Simulation summary

| Crystal | Symmetry | System | Method | Remark | Result |
|---|---|---|---|---|---|
| La2AuAs2O | C2/m | positive charge carriers (holes) | HSE06 with spin–orbit coupling | - | thermoelectric power (TEP) at 900 K with doping of 1e+18 per cubic centimetre -3 μV/K; thermoelectric power (TEP) at 900 K with doping of 1e+19 per cubic centimetre 75 μV/K; thermoelectric power (TEP) at 900 K with doping of 1e+20 per cubic centimetre 162 μV/K |
| Sr8Sb4OF2 | I4/mmm | holes | r2SCAN with spin–orbit coupling | - | thermoelectric power (TEP) at 900 K with doping of 1e+18 per cubic centimetre 579 μV/K; thermoelectric power (TEP) at 900 K with doping of 1e+19 per cubic centimetre 386 μV/K; thermoelectric power (TEP) at 900 K with doping of 1e+20 per cubic centimetre 205 μV/K; thermoelectric power (TEP) at 900 K with doping of 1e+21 per cubic centimetre 92 μV/K |
| calcite-type GaBO3 | R-3c | holes | HSE06 with spin–orbit coupling | - | thermoelectric power (TEP) at 900 K with doping of 1e+18 per cubic centimetre 900 μV/K; thermoelectric power (TEP) at 900 K with doping of 1e+19 per cubic centimetre 702 μV/K; thermoelectric power (TEP) at 900 K with doping of 1e+20 per cubic centimetre 504 μV/K; thermoelectric power (TEP) at 900 K with doping of 1e+21 per cubic centimetre 306 μV/K |
| CsSb2F7 | C2/c | electrons | r2SCAN with spin–orbit coupling | - | thermoelectric power (TEP) at 900 K with doping of 1e+18 per cubic centimetre -688 μV/K; thermoelectric power (TEP) at 900 K with doping of 1e+19 per cubic centimetre -490 μV/K; thermoelectric power (TEP) at 900 K with doping of 1e+20 per cubic centimetre -292 μV/K; thermoelectric power (TEP) at 900 K with doping of 1e+21 per cubic centimetre -103 μV/K |
| MgZnS2 | R3m | positive charge carriers (holes) | r2SCAN with spin–orbit coupling | - | thermoelectric power (TEP) at 900 K with doping of 1e+18 per cubic centimetre 777 μV/K; thermoelectric power (TEP) at 900 K with doping of 1e+19 per cubic centimetre 579 μV/K; thermoelectric power (TEP) at 900 K with doping of 1e+20 per cubic centimetre 382 μV/K; thermoelectric power (TEP) at 900 K with doping of 1e+21 per cubic centimetre 194 μV/K |
| MoTe4Br | P-1 | electrons | HSE06 with spin–orbit coupling | - | thermoelectric power (TEP) at 900 K with doping of 1e+18 per cubic centimetre -678 μV/K; thermoelectric power (TEP) at 900 K with doping of 1e+19 per cubic centimetre -487 μV/K; thermoelectric power (TEP) at 900 K with doping of 1e+20 per cubic centimetre -291 μV/K; thermoelectric power (TEP) at 900 K with doping of 1e+21 per cubic centimetre -108 μV/K |
| Bi2Sn2Se5 | P-3m1 | electrons | HSE06 with spin–orbit coupling | - | thermoelectric power (TEP) at 900 K with doping of 1e+18 per cubic centimetre 87 μV/K; thermoelectric power (TEP) at 900 K with doping of 1e+19 per cubic centimetre 57 μV/K; thermoelectric power (TEP) at 900 K with doping of 1e+20 per cubic centimetre -106 μV/K |
| Y2Si3O3N4 | P-421m | conduction electrons | HSE06 with spin–orbit coupling | - | thermoelectric power (TEP) at 900 K with doping of 1e+18 per cubic centimetre -585 μV/K; thermoelectric power (TEP) at 900 K with doping of 1e+19 per cubic centimetre -387 μV/K; thermoelectric power (TEP) at 900 K with doping of 1e+20 per cubic centimetre -200 μV/K; thermoelectric power (TEP) at 900 K with doping of 1e+21 per cubic centimetre -68 μV/K |
| CaAlSiH | P3m1 | positive charge carriers (holes) | r2SCAN with spin–orbit coupling | The undoped crystal's own electrons and holes change the coefficient by 10 μV/K or more up to 10¹⁸ per cm³ at 600 K and up to 10¹⁹ at 900 K, and the second set's often at heavier doping and lower temperature too. Those values, of which some even have their sign reversed, hang on the gap, and on giving electrons and holes the same relaxation time. r2SCAN usually makes a gap too narrow. HSE06 gives these bands a gap of 0.89 eV | thermoelectric power (TEP) at 900 K with doping of 1e+18 per cubic centimetre -15 μV/K; thermoelectric power (TEP) at 900 K with doping of 1e+19 per cubic centimetre 326 μV/K; thermoelectric power (TEP) at 900 K with doping of 1e+20 per cubic centimetre 196 μV/K; thermoelectric power (TEP) at 900 K with doping of 1e+21 per cubic centimetre 106 μV/K |
| Ba2Bi2O5 | P4/mmm | conduction electrons | r2SCAN with spin–orbit coupling | The undoped crystal's own electrons and holes change the coefficient by 10 μV/K or more up to 10²⁰ per cm³ at 300 K, up to 10²⁰ at 600 K and up to 10²¹ at 900 K, and the second set's often at heavier doping and lower temperature too. Those values hang on the overlap, and on giving electrons and holes the same relaxation time. r2SCAN can close a real gap. HSE06 gives these bands no gap | thermoelectric power (TEP) at 900 K with doping of 1e+18 per cubic centimetre -33 μV/K; thermoelectric power (TEP) at 900 K with doping of 1e+19 per cubic centimetre -34 μV/K; thermoelectric power (TEP) at 900 K with doping of 1e+20 per cubic centimetre -38 μV/K; thermoelectric power (TEP) at 900 K with doping of 1e+21 per cubic centimetre -46 μV/K |
| Cu2MgSe2 | R-3m | positive charge carriers (holes) | r2SCAN with spin–orbit coupling | The undoped crystal's own electrons and holes change the coefficient by 10 μV/K or more up to 10¹⁸ per cm³ at 600 K and up to 10¹⁹ at 900 K, and the second set's often at heavier doping and lower temperature too. Those values, of which some even have their sign reversed, hang on the gap, and on giving electrons and holes the same relaxation time. r2SCAN usually makes a gap too narrow. HSE06 gives these bands a gap of 1.27 eV | thermoelectric power (TEP) at 900 K with doping of 1e+18 per cubic centimetre -61 μV/K; thermoelectric power (TEP) at 900 K with doping of 1e+19 per cubic centimetre 552 μV/K; thermoelectric power (TEP) at 900 K with doping of 1e+20 per cubic centimetre 398 μV/K; thermoelectric power (TEP) at 900 K with doping of 1e+21 per cubic centimetre 209 μV/K |
| fluorite HfO2 | - | conduction electrons | r2SCAN with spin–orbit coupling | - | thermoelectric power (TEP) at 900 K with doping of 1e+18 per cubic centimetre -755 μV/K; thermoelectric power (TEP) at 900 K with doping of 1e+19 per cubic centimetre -557 μV/K; thermoelectric power (TEP) at 900 K with doping of 1e+20 per cubic centimetre -361 μV/K; thermoelectric power (TEP) at 900 K with doping of 1e+21 per cubic centimetre -184 μV/K |
| cubic K2LiAlF6 | - | positive charge carriers (holes) | r2SCAN with spin–orbit coupling | - | thermoelectric power (TEP) at 900 K with doping of 1e+18 per cubic centimetre 898 μV/K; thermoelectric power (TEP) at 900 K with doping of 1e+19 per cubic centimetre 700 μV/K; thermoelectric power (TEP) at 900 K with doping of 1e+20 per cubic centimetre 501 μV/K; thermoelectric power (TEP) at 900 K with doping of 1e+21 per cubic centimetre 302 μV/K |
| HfZr3S8 | R-3m | conduction electrons | r2SCAN with spin–orbit coupling | The undoped crystal's own electrons and holes change the coefficient by 10 μV/K or more up to 10¹⁸ per cm³ at 900 K, and the second set's often at heavier doping and lower temperature too. Those values hang on the gap, and on giving electrons and holes the same relaxation time. r2SCAN usually makes a gap too narrow. HSE06 gives these bands a gap of 1.60 eV | thermoelectric power (TEP) at 900 K with doping of 1e+18 per cubic centimetre -635 μV/K; thermoelectric power (TEP) at 900 K with doping of 1e+19 per cubic centimetre -499 μV/K; thermoelectric power (TEP) at 900 K with doping of 1e+20 per cubic centimetre -305 μV/K; thermoelectric power (TEP) at 900 K with doping of 1e+21 per cubic centimetre -131 μV/K |
| Ba2CaBi2 | Cmc21 | conduction electrons | r2SCAN with spin–orbit coupling | The undoped crystal's own electrons and holes change the coefficient by 10 μV/K or more up to 10¹⁸ per cm³ at 900 K, and the second set's often at heavier doping and lower temperature too. Those values hang on the gap, and on giving electrons and holes the same relaxation time. r2SCAN usually makes a gap too narrow. HSE06 gives these bands a gap of 0.95 eV | thermoelectric power (TEP) at 900 K with doping of 1e+18 per cubic centimetre -473 μV/K; thermoelectric power (TEP) at 900 K with doping of 1e+19 per cubic centimetre -361 μV/K; thermoelectric power (TEP) at 900 K with doping of 1e+20 per cubic centimetre -188 μV/K; thermoelectric power (TEP) at 900 K with doping of 1e+21 per cubic centimetre -84 μV/K |
| Ca4P2O | I4/mmm | positive charge carriers (holes) | r2SCAN with spin–orbit coupling | - | thermoelectric power (TEP) at 900 K with doping of 1e+18 per cubic centimetre 712 μV/K; thermoelectric power (TEP) at 900 K with doping of 1e+19 per cubic centimetre 514 μV/K; thermoelectric power (TEP) at 900 K with doping of 1e+20 per cubic centimetre 320 μV/K; thermoelectric power (TEP) at 900 K with doping of 1e+21 per cubic centimetre 146 μV/K |
| Sr6YSc(BO3)6 | R-3 | conduction electrons | r2SCAN with spin–orbit coupling | The electrons are so heavy that they may hop rather than move in bands, which the calculation assumes | thermoelectric power (TEP) at 900 K with doping of 1e+18 per cubic centimetre -798 μV/K; thermoelectric power (TEP) at 900 K with doping of 1e+19 per cubic centimetre -600 μV/K; thermoelectric power (TEP) at 900 K with doping of 1e+20 per cubic centimetre -401 μV/K; thermoelectric power (TEP) at 900 K with doping of 1e+21 per cubic centimetre -199 μV/K |
| Na2C6O4Br2·4H2O | P-1 | positive charge carriers (holes) | r2SCAN with spin–orbit coupling | - | thermoelectric power (TEP) at 900 K with doping of 1e+18 per cubic centimetre 740 μV/K; thermoelectric power (TEP) at 900 K with doping of 1e+19 per cubic centimetre 543 μV/K; thermoelectric power (TEP) at 900 K with doping of 1e+20 per cubic centimetre 344 μV/K; thermoelectric power (TEP) at 900 K with doping of 1e+21 per cubic centimetre 138 μV/K |
| PtGeS3 | C2/m | conduction electrons | HSE06 with spin–orbit coupling | - | thermoelectric power (TEP) at 900 K with doping of 1e+18 per cubic centimetre -528 μV/K; thermoelectric power (TEP) at 900 K with doping of 1e+19 per cubic centimetre -332 μV/K; thermoelectric power (TEP) at 900 K with doping of 1e+20 per cubic centimetre -166 μV/K; thermoelectric power (TEP) at 900 K with doping of 1e+21 per cubic centimetre -101 μV/K |
| Cs2Hg3S4 | Ibam | conduction electrons | HSE06 with spin–orbit coupling | - | thermoelectric power (TEP) at 900 K with doping of 1e+18 per cubic centimetre -488 μV/K; thermoelectric power (TEP) at 900 K with doping of 1e+19 per cubic centimetre -293 μV/K; thermoelectric power (TEP) at 900 K with doping of 1e+20 per cubic centimetre -123 μV/K |
| Ti2Ni2InSb | I-42d | conduction electrons | HSE06 with spin–orbit coupling | - | thermoelectric power (TEP) at 900 K with doping of 1e+18 per cubic centimetre -176 μV/K; thermoelectric power (TEP) at 900 K with doping of 1e+19 per cubic centimetre -279 μV/K; thermoelectric power (TEP) at 900 K with doping of 1e+20 per cubic centimetre -295 μV/K; thermoelectric power (TEP) at 900 K with doping of 1e+21 per cubic centimetre -126 μV/K |
| CaHI | P4/nmm | positive charge carriers (holes) | r2SCAN with spin–orbit coupling | - | thermoelectric power (TEP) at 900 K with doping of 1e+18 per cubic centimetre 666 μV/K; thermoelectric power (TEP) at 900 K with doping of 1e+19 per cubic centimetre 468 μV/K; thermoelectric power (TEP) at 900 K with doping of 1e+20 per cubic centimetre 278 μV/K; thermoelectric power (TEP) at 900 K with doping of 1e+21 per cubic centimetre 135 μV/K |
| MgZnSe2 | Pmn21 | conduction electrons | r2SCAN with spin–orbit coupling | - | thermoelectric power (TEP) at 900 K with doping of 1e+18 per cubic centimetre -418 μV/K; thermoelectric power (TEP) at 900 K with doping of 1e+19 per cubic centimetre -227 μV/K; thermoelectric power (TEP) at 900 K with doping of 1e+20 per cubic centimetre -81 μV/K |
| rhombohedral NdOF | - | positive charge carriers (holes) | r2SCAN with spin–orbit coupling | - | thermoelectric power (TEP) at 900 K with doping of 1e+18 per cubic centimetre 799 μV/K; thermoelectric power (TEP) at 900 K with doping of 1e+19 per cubic centimetre 601 μV/K; thermoelectric power (TEP) at 900 K with doping of 1e+20 per cubic centimetre 402 μV/K; thermoelectric power (TEP) at 900 K with doping of 1e+21 per cubic centimetre 203 μV/K |
| Li3Ag2Ge3 | Pn-3m | positive charge carriers (holes) | r2SCAN with spin–orbit coupling | The undoped crystal's own electrons and holes change the coefficient by 10 μV/K or more up to 10²¹ per cm³ at 300 K, up to 10²¹ at 600 K and up to 10²¹ at 900 K, and the second set's often at heavier doping and lower temperature too. Those values, of which some even have their sign reversed, hang on the overlap, and on giving electrons and holes the same relaxation time. r2SCAN can close a real gap. HSE06 gives these bands no gap | thermoelectric power (TEP) at 900 K with doping of 1e+18 per cubic centimetre -19 μV/K; thermoelectric power (TEP) at 900 K with doping of 1e+19 per cubic centimetre -18 μV/K; thermoelectric power (TEP) at 900 K with doping of 1e+20 per cubic centimetre -17 μV/K; thermoelectric power (TEP) at 900 K with doping of 1e+21 per cubic centimetre 1 μV/K |
| MgS | R3m | holes | r2SCAN with spin–orbit coupling | - | thermoelectric power (TEP) at 900 K with doping of 1e+18 per cubic centimetre 803 μV/K; thermoelectric power (TEP) at 900 K with doping of 1e+19 per cubic centimetre 605 μV/K; thermoelectric power (TEP) at 900 K with doping of 1e+20 per cubic centimetre 409 μV/K; thermoelectric power (TEP) at 900 K with doping of 1e+21 per cubic centimetre 231 μV/K |
| AgCdInS3 | Cm | conduction electrons | HSE06 with spin–orbit coupling | - | thermoelectric power (TEP) at 900 K with doping of 1e+18 per cubic centimetre -413 μV/K; thermoelectric power (TEP) at 900 K with doping of 1e+19 per cubic centimetre -223 μV/K; thermoelectric power (TEP) at 900 K with doping of 1e+20 per cubic centimetre -81 μV/K |
| MgZn7Se8 | F-43m | electrons | r2SCAN with spin–orbit coupling | - | thermoelectric power (TEP) at 900 K with doping of 1e+18 per cubic centimetre -386 μV/K; thermoelectric power (TEP) at 900 K with doping of 1e+19 per cubic centimetre -199 μV/K; thermoelectric power (TEP) at 900 K with doping of 1e+20 per cubic centimetre -68 μV/K |
| TiPdSi | Pnma | holes | r2SCAN with spin–orbit coupling | The undoped crystal's own electrons and holes change the coefficient by 10 μV/K or more up to 10²¹ per cm³ at 300 K, up to 10²¹ at 600 K and up to 10²¹ at 900 K, and the second set's often at heavier doping and lower temperature too. Those values hang on the overlap, and on giving electrons and holes the same relaxation time. HSE06 gives these bands no gap | thermoelectric power (TEP) at 900 K with doping of 1e+18 per cubic centimetre 12 μV/K; thermoelectric power (TEP) at 900 K with doping of 1e+19 per cubic centimetre 13 μV/K; thermoelectric power (TEP) at 900 K with doping of 1e+20 per cubic centimetre 17 μV/K; thermoelectric power (TEP) at 900 K with doping of 1e+21 per cubic centimetre 50 μV/K |
| Lu2MoO6 | C2/c | conduction electrons | HSE06 with spin–orbit coupling | The electrons are so heavy that they may hop rather than move in bands, which the calculation assumes | thermoelectric power (TEP) at 900 K with doping of 1e+18 per cubic centimetre -778 μV/K; thermoelectric power (TEP) at 900 K with doping of 1e+19 per cubic centimetre -580 μV/K; thermoelectric power (TEP) at 900 K with doping of 1e+20 per cubic centimetre -382 μV/K; thermoelectric power (TEP) at 900 K with doping of 1e+21 per cubic centimetre -183 μV/K |
| Sr2BiV3O11 | P-1 | conduction electrons | r2SCAN with spin–orbit coupling | The electrons are so heavy that they may hop rather than move in bands, which the calculation assumes | thermoelectric power (TEP) at 900 K with doping of 1e+18 per cubic centimetre -781 μV/K; thermoelectric power (TEP) at 900 K with doping of 1e+19 per cubic centimetre -582 μV/K; thermoelectric power (TEP) at 900 K with doping of 1e+20 per cubic centimetre -384 μV/K; thermoelectric power (TEP) at 900 K with doping of 1e+21 per cubic centimetre -180 μV/K |
| SrAl4O7 | Pmn21 | conduction electrons | r2SCAN with spin–orbit coupling | - | thermoelectric power (TEP) at 900 K with doping of 1e+18 per cubic centimetre -529 μV/K; thermoelectric power (TEP) at 900 K with doping of 1e+19 per cubic centimetre -333 μV/K; thermoelectric power (TEP) at 900 K with doping of 1e+20 per cubic centimetre -152 μV/K |